Calculated properties

| Crystal | Symmetry | Case | Functional | Bader charge of Ga (one atom 0.9 Å from the defect's centre) [e] | Bader charge of Ga (one atom 2.5 Å from the defect's centre) [e] | Bader charge of Ga (one atom 2.7 Å from the defect's centre) [e] | Bader charge of Ga (one atom 2.9 Å from the defect's centre) [e] | Bader charge of Ga (one atom 3.0 Å from the defect's centre) [e] | Bader charge of P (one atom 3.0 Å from the defect's centre) [e] |
|---|---|---|---|---|---|---|---|---|---|
| zinc-blende GaP | F-43m | N on P's site next to a vacancy of P, charge -1 | DFT (r2SCAN) | 0.69 | 0.56 | 0.97 | 0.96 | 0.56 | -0.80 |